{"compound": "tetragonal Rh5Co", "space_group": "#123", "method": "PET-OMat-S (machine-learned potential)", "single-crystal elastic constant C44 [GPa]": 168.3, "ν_VRH": 0.221, "polycrystalline longitudinal sound velocity [km/s]": 5.662, "isotropic aggregate V_S [km/s]": 3.387, "Debye temperature (elastic) [K]": 468.0}
{"compound": "rhombohedral Na2PtI6", "space_group": "#148", "system": "uniaxially strained by -3% along [11-20]", "method": "rVV10", "lowest ω_opt(Γ) (< 0 if imaginary) [cm-1]": 35.34}